the reaction HN(CH3)2* → N(CH3)2* + H* on Si/Ti-terminated C54-TiSi2(131) (axes a < b < c) | r2SCAN+rVV10//rev-vdW-DF2 (remark: the same calculation in rev-vdW-DF2 missed its lab check) | forward barrier Ea,fwd, referenced to the adsorbed reactant: 1.01 eV | ETS relative to the gas-phase reactant: -0.79 eV
*CH₂CHCCH → *CHCHCCH + *H over Mo(110) | optB88-vdW//rev-vdW-DF2 (remark: the same calculation in rev-vdW-DF2 missed its lab check) | forward barrier Ea,fwd, referenced to the adsorbed reactant: 0.54 eV | ETS relative to the gas-phase reactant: -4.09 eV
cyclo[C(CH₂CH₃)CH₂CH₂CH₂CH]* → cyclo[C(CH₂CH₃)CH₂CH₂CHCH]* + H* on Ru(101̄1) | rev-vdW-DF2 (remark: this method missed its lab check) | forward barrier Ea,fwd, referenced to the adsorbed reactant: 0.22 eV | ETS relative to the gas-phase reactant: -1.50 eV
Mo(HF)N* → MoN* + HF* on the Mo/N-terminated β-Mo₂N(001) surface | optB88-vdW//rev-vdW-DF2 (remark: the same calculation in rev-vdW-DF2 missed its lab check) | forward barrier Ea,fwd, referenced to the adsorbed reactant: 0.27 eV
elementary step *SiIOC(CH₃)(CHC(CH₃)(O)) → *acac + *SiI over RuSi(110) (CsCl-type, Ru/Si-terminated), acac: acetylacetonate | RPBE//rev-vdW-DF2 | forward barrier Ea,fwd, referenced to the adsorbed reactant: 0.73 eV
BHOC(CF₃)(CHC(CF₃)(O))_ad → hfac_ad + BH_ad at the rhodium (111) surface, hfac: hexafluoroacetylacetonate | rev-vdW-DF2 (remark: this method missed its lab check) | forward barrier Ea,fwd, referenced to the adsorbed reactant: 1.33 eV
reaction Ni(cyclo[CCHCHCHCH])(Cp)* → Ni(Cp)* + cyclo[CCHCHCHCH]* on Ni-terminated δ-Ni2Si(100) (axes b < a < c) | RPBE//rev-vdW-DF2 | forward barrier Ea,fwd, referenced to the adsorbed reactant: 0.53 eV
the reaction CH2N* → CH2* + N* on N/Ti-terminated TiN(100) | r2SCAN+rVV10//rev-vdW-DF2 (remark: the same calculation in rev-vdW-DF2 missed its lab check; a much lower path may exist) | forward barrier Ea,fwd, referenced to the adsorbed reactant: 2.77 eV